formula  symmetry  case  functional  remark  result
gaseous pentaethoxotantalum (Ta(OEt)5)  -  C atom (bonded to 3 H and C; one of 5 alike), molecule in vacuo  r2SCAN ΔSCF on r2SCAN+rVV10 geometries  its lab check passed, but lacked some of these elements  core-level C 1s binding energy (from the vacuum level, calibrated to one measured line) 290.34 eV; core-level C 1s binding-energy shift (relative to C bonded to 4 H in gaseous CH4) -0.50 eV; initial-state part of the C 1s shift (relative to C bonded to 4 H in gaseous CH4) 0.22 eV; final-state (screening) part of the C 1s shift (relative to C bonded to 4 H in gaseous CH4) -0.72 eV
isolated neutral P–P atom pair  -  lowest state found, impact parameter b = 0, vs. Ecm  scalar-relativistic r2SCAN  not checked against measurements  distance of closest approach (at 1 eV) 1.486 Å; distance of closest approach (at 3 eV) 1.442 Å; distance of closest approach (at 10 eV) 1.332 Å; distance of closest approach (at 30 eV) 1.158 Å; distance of closest approach (at 100 eV) 0.879 Å; distance of closest approach (at 300 eV) 0.627 Å
F-substituted β-Ga2O3(010) (rearranged, initially clean, 7.3 O replaced per nm², 2 F per replaced O)  -  reaction O(surface) + 2 HF(g) → 2 F(surface) + H2O(g), periodic surface cell, 1.37 nm² in area  (RPA+rSE)@PBEsol//r2SCAN+rVV10  not checked against measurements; a rebuilt layer, which a real surface needn't reach  mean reaction energy (from zero up to this coverage) -1.93 eV
CH2CH2CHC(ads) → CHCH2CHC(ads) + H(ads) on the Ir(211) surface  -  -  harmonic transition-state theory on optB88-vdW//rev-vdW-DF2  the same calculation in rev-vdW-DF2 missed its lab check on barriers  log10 of the forward rate constant in s⁻¹ (200 °C) 9.5; log10 of the forward rate constant in s⁻¹ (300 °C) 10.1; log10 of the forward rate constant in s⁻¹ (400 °C) 10.5; log10 of the backward rate constant in s⁻¹ (300 °C, per site at unit coverages) 6.8
amorphous InGaZnO4  -  O atom (bonded to 1 Ga and 2 Zn; to 1 Ga and 3 Zn without the defect; 2.69 Å from the defect) at an O vacancy holding two H (charge +2; as one H on metal and a hydroxyl; the missing O was bonded to 1 In, 1 Ga and 1 Zn; nearest metals Ga at 1.8 Å, In at 2.4 Å, Zn at 2.5 Å, Zn at 3.0 Å and Ga at 3.6 Å)  DFT (r2SCAN)  not checked against measurements; a learned potential made the glass; without the cell's charged background, about 0.2 eV higher per unit of positive charge; with the core hole its sign may differ  initial-state O 1s binding-energy shift (relative to its element's mean in the defect-free film) 0.14 eV; initial-state O 1s binding-energy shift (relative to the same atom without the defect) -0.12 eV
Ti3AlC(001)/amorphous HfO2/Ti3AlC(001)  -  Al atom (bonded to 7 Ti at 2.68 to 2.92 Å and 1 Hf at 2.75 Å; 3.8 Å from the defect's centre; 0.3 Å into the electrode from the electrode's outer plane) at Si on Hf's site (3.2 Å into the amorphous HfO2 from the electrode's outer plane) in a stack  LAK ΔSCF on r2SCAN geometries  atoms' shifts narrowly missed their lab check; one small model of the interface; the stack's own moments are left out; the frozen core made Al's shifts 12% off in test molecules  core-level Al 2p binding-energy shift (relative to the mean line inside the electrode without the defect) -0.71 eV
wurtzite GaN  P63mc  O_N-Va_Ga, charge -1, spin 1/2, about C1 symmetry, nucleus: N with 3 Ga at 1.92 to 1.93 Å, with the most spin  PBEsol on HSE06 geometries  -  isotropic ¹⁴N hyperfine coupling a 22.9 MHz; axial ¹⁴N hyperfine coupling b (A∥ = a + 2b) 27.4 MHz; quadrupole coupling eQVzz/h of ¹⁴N 2.08 MHz; net spin on the atom (in its Voronoi cell) 0.605 electrons
β-Si3N4(0001) surface terminated with 6.0 NH2 and 6.0 NH per nm²  -  band of the antisymmetric C-H stretch of CH3 bonded to C (2 modes per cell) at the reacting site after the step N-H* + Si(nPr)Cl3 → N-Si(nPr)Cl2* + HCl, computational cell 1.5 nm² in area  r2SCAN+rVV10  the product may have lower forms  mean length of the stretching bonds 1.094 Å; Cartesian force constant between the bond's two atoms (along the bond) 29.5 eV/Å²
otherwise bare Si(001)-(2×1)  -  reaction CH2* → CH* + H* (decomposition of an adsorbed fragment; the group's H moves to a surface Si atom that is two bonds from its site) bridging the two atoms of one dimer (Si and Si), slab model with a 2.36 nm² lateral cell  transition-state theory on rev-vdW-DF2//r2SCAN+rVV10  r2SCAN+rVV10 missed its lab check on barriers  log10 of the rate constant of crossing the barrier in s⁻¹ (400 °C) -2.1; log10 of the rate constant of crossing the barrier in s⁻¹ (600 °C) 1.4; log10 of the rate constant of crossing the barrier in s⁻¹ (800 °C) 3.6; log10 of the rate constant of crossing the barrier in s⁻¹ (1000 °C) 5.2
electron-induced loss of a singly charged oxygen cation from gas-phase NbOF3 leaving neutral NbF3 and 2 free electrons  -  -  r2SCAN-D4//ωB97X-D3(BJ)  not checked against measurements; a ground state's spin is unsure  thermochemical threshold energy at 0 K 21.61 eV
InGaZnO4:Hf (R3m) at a doping concentration of 7.7×10²⁰ cm⁻³ (6.25% of Ga replaced)  -  crystalline, separate Ga and Zn layers, periodic dopants (q = 0), undoped r2SCAN cell, w/o SOC  LAK on r2SCAN geometries  not checked against measurements  dopant scattering potential for electrons (rms matrix element times cell volume, between states 0.60 Å⁻¹ apart and 1.09 eV from the band edge) 28 eV Å³
amorphous Ga-Zn-O with Ga:Zn = 1:1  -  Ga atom (bonded to 4 O; 3.30 Å from the defect) (the lower in coupling of 2 such) at an O vacancy (charge 0; the missing O was bonded to 1 Ga and 3 Zn; nearest metals Zn at 1.5 Å, Ga at 1.7 Å, Zn at 1.8 Å, Zn at 2.5 Å and Ga at 3.3 Å)  LAK on r2SCAN geometries  such values missed their lab check; a learned potential made the glass  quadrupole coupling C_Q of ⁷¹Ga -20.1 MHz
formation of surface-bound cyclopentadienyl and SiCl from adsorbed cyclo[CH(SiCl)CHCHCHCH] on the Si termination of tetragonal MoSi2(112)  -  -  harmonic transition-state theory on r2SCAN+rVV10//rev-vdW-DF2  the same calculation in rev-vdW-DF2 missed its lab check on barriers; the surface itself rearranges  log10 of the forward rate constant in s⁻¹ (200 °C) 4.4; log10 of the forward rate constant in s⁻¹ (300 °C) 6.1; log10 of the forward rate constant in s⁻¹ (400 °C) 7.3
Mn4 cluster adsorbed on the bare (100) surface of distorted cubic TaN  -  lowest-energy isomer identified, without surface reaction  r2SCAN+rVV10  this method missed its lab check; rests on an intact structure that is metastable against reacting with the surface; the slab's magnetism may be an artefact; a soft, vacancy-free slab, unlike the real crystal  binding energy per atom against isolated adatoms (positive if bound) 0.60 eV; energy to detach one atom as an isolated adatom 0.62 eV; binding energy per atom against free atoms (positive if bound) 2.72 eV; energy to split into adsorbed clusters of 2 and 2 atoms 0.60 eV
amorphous In-Zn-O with In:Zn = 1:3  -  H atom (neighbours Zn at 1.68 Å (which has 4 O), Zn at 2.00 Å (5 O), Zn at 2.24 Å (4 O); nearest O at 2.14 and 2.21 Å) with the most spin in its sphere at interstitial H (charge 0; as H on metal; nearest metals Zn at 1.7 Å, Zn at 2.0 Å, Zn at 2.2 Å, Zn at 2.7 Å and Zn at 2.8 Å)  LAK on r2SCAN geometries  a learned potential made the glass; the structure isn't a minimum in HSE06; this form is never the stable one in HSE06  isotropic ¹H hyperfine coupling 808 MHz; principal ¹H hyperfine value (smallest in size) 804 MHz; principal ¹H hyperfine value (middle in size) 807 MHz; principal ¹H hyperfine value (largest in size) 812 MHz
quartz (SiO2)  P3221  F_O-H_i, charge -1, spin 1/2, about C1 symmetry, nucleus: Si with 1 H at 1.63 Å, 3 O at 1.67 to 1.71 Å, 1 F at 1.68 Å and 1 Si at 2.58 Å, 2.58 Å from the atom with the most spin  DD-PBE0 on HSE06 geometries  this charge is never the stable one; the isotropic part lacks core polarization  isotropic ²⁹Si hyperfine coupling a 30.0 MHz; axial ²⁹Si hyperfine coupling b (A∥ = a + 2b) -9.02 MHz
non-crystalline SiC hydrogenated to 42 at.% H (cell formula Si40C44H60)  -  one NO molecule  transition-state theory on PBE0-D3(BJ) on r2SCAN+rVV10 geometries  not checked against measurements; the glass is a bond-switching model; the search can miss sites where the gas takes an electron or reacts; for the intact gas, which may also react with the glass; uncertain by an order of magnitude or more; a real film may be far more permeable; in some cells the gas is partly an ion, which semilocal DFT favours, or the barrier is only a lower bound for its path, or a lower path may be missing, or what the saddle joins is unconfirmed, or the top is approximate, as no saddle converged  log10 of the permeability in mol/(m s Pa) (dilute gas, 25 °C, median over 5 cells) -40.2; log10 of the permeability in mol/(m s Pa) (dilute gas, 200 °C, median over 5 cells) -31.2; log10 of the permeability in mol/(m s Pa) (dilute gas, 400 °C, median over 5 cells) -26.6
isolated neutral Li–Ir diatomic system  -  unrestricted formalism, lowest electronic state obtained  scalar-relativistic r2SCAN  -  net number of unpaired spins (0.9 Å apart) 0.00; net number of unpaired spins (1 Å apart) 0.00; net number of unpaired spins (1.1 Å apart) 0.00; net number of unpaired spins (1.2 Å apart) 0.00; net number of unpaired spins (1.3 Å apart) 2; net number of unpaired spins (1.4 Å apart) 2
gas-phase dissociative electron attachment e⁻ + MoCl2(PMe3) → MoCl2⁻ + PMe3  -  -  ωB97M-V//ωB97X-D3(BJ)  not checked against measurements  thermochemical threshold energy at 0 K -0.57 eV
non-crystalline In–Ga–Zn oxide with [In]:[Ga]:[Zn] = 2:1:3  -  O atom (bonded to 1 In and 3 Zn; 3.46 Å from the defect) at interstitial H (charge +1; as a hydroxyl; nearest metals Zn at 2.5 Å, In at 2.7 Å, In at 2.7 Å, In at 2.7 Å and Zn at 2.9 Å)  DFT (r2SCAN)  not checked against measurements; a learned potential made the glass; includes a lasting rearrangement of the glass; without the cell's charged background, about 0.2 eV higher per unit of positive charge; with the core hole its sign may differ  initial-state O 1s binding-energy shift (relative to its element's mean in the defect-free film) -0.31 eV; initial-state O 1s binding-energy shift (relative to the same atom without the defect) 0.15 eV
Si27C18O45H54 model of porous organosilicate glass (SiCOH) with two methyls for every three silicon atoms  -  one H2 molecule, site of lowest insertion energy in one supercell, nearest atom of the unperturbed glass 3.03 Å from its center, tightest contact H–O 2.82 Å  r2SCAN on r2SCAN+rVV10 geometries  not checked against measurements; the glass is a bond-switching model  solution energy (from the free gas, negative if bound) -0.03 eV
OH-terminated amorphous Al2O3 (7.2 OH nm⁻²)  -  reaction OH* + EtOH → OEt* + H2O (EtOH = ethanol), 1.11 nm² of surface per supercell  r2SCAN+rVV10  not checked against measurements; one patch of a glass that a learned potential made; the slab has a lower form  reaction energy (from the separated reactants to the adsorbed products) -0.56 eV; reaction energy (from the separated reactants to the separated products) -0.05 eV; desorption energy of the gaseous product 0.51 eV
non-crystalline In–Ga–Zn oxide with [In]:[Ga]:[Zn] = 1:1:2  -  O atom (bonded to 1 In and 3 Zn; 3.09 Å from the defect) at an O vacancy (charge 0; the missing O was bonded to 1 In and 3 Zn; nearest metals In at 1.6 Å, Zn at 1.8 Å, Zn at 2.3 Å, Zn at 2.4 Å and Ga at 3.6 Å)  DFT (r2SCAN)  not checked against measurements; a learned potential made the glass; with the core hole its sign may differ  initial-state O 1s binding-energy shift (relative to its element's mean in the defect-free film) 0.34 eV; initial-state O 1s binding-energy shift (relative to the same atom without the defect) 0.29 eV
silicon-doped Hf0.5Zr0.5O2 in the polar Pca2_1 phase, Si on 6.25% of cation sites  -  (111) film, -2% biaxial strain, Hf15Zr15Si2O64 SQS cell, homogeneous polarization switching via the tetragonal phase  DFT (PBEsol)  not checked against measurements; the tetragonal structure is distorted  switching barrier 10.4 meV per formula unit; energy of the reversed state relative to the start, with the dopants left in place 3.4 meV per formula unit; spontaneous polarization (half the charge switched along c) 40.9 μC/cm²